{"compound": "La2MoN3", "space_group": "Immm", "method": "a calculation of the electrons' pair interaction (RPA screening on LDA's bands, with Morel-Anderson retardation)", "Morel–Anderson pseudopotential for 25 meV phonons": 0.13}